According to DFT-r2SCAN, Mo4O11 in No. 14 has a total magnetic moment per atom of 0.00 μB per atom.
At the DFT-HSE06 level, AgGa5S8 in No. 111 shows a total magnetic moment per atom of 0.00 μB per atom.